Computed values

Co8Pt (I4/mmm) / r2SCAN+rVV10 / net moment: 1.71 μB/atom
MnPSe4 (C2/m) / PBEsol+SOC / net moment: 0.36 μB/atom
Ni3FePt4 (P4/mmm) / optB88-vdW / net moment: 0.73 μB/atom
Ir7Ni (Fm-3m) / WC (remark: doubtful: the smearing may have much effect on the result) / net moment: 0.21 μB/atom
Ba3HfTiMnO9 (P3m1) / DFT (LDA) / net moment: 0.20 μB/atom
Rh5PtNi4 (P3m1) / HSE12 (remark: doubtful: the cells may be in different spin or electronic states, so their differences needn't come from the stated change) / net moment: 0.86 μB/atom
TiFe2Al (P4/mmm) / vdW-DF2 / net moment: 0.07 μB/atom; vs experimental value: TiFe2Al (phase not stated): saturation moment per atom 0.0275 μB (4.2 K)
Ru3Co2Rh3 (Pmm2), +3% shear strain between [010] and [001] / DFT-PBEsol / net moment: 0.25 μB/atom
CrAu3 (I4/mmm) / DFT-PBEsol / net moment: 0.00 μB/atom
BaAg2CuF8 (I-4), 10 GPa / vdW-DF-C09 (remark: doubtful: the run may have ended in a false, metastable or unconverged electronic or spin state) / net moment: 0.00 μB/atom
MnIrCoAl (P4/nmm), uniaxial strain ε = +2.4% along [001] / DFT-r2SCAN / net moment: 1.19 μB/atom
CuNb2O6 (C2/m) / LDA+U (remark: not the ground state) / net moment: 0.11 μB/atom
MnCr2GeSe6 (R3) / DFT-PBEsol / net moment: 0.90 μB/atom
Rh4CoSi2 (R-3m), collinear up-up-down state / r2SCAN+SOC / net moment: 0.12 μB/atom
MgCuZn2O4 (I-42m), constrained to the MgCdZn2O4 lattice / DFT-r2SCAN / net moment: 0.12 μB/atom
MnN2S2 (P-3m1) / DFT-HSE06 / net moment: 0.60 μB/atom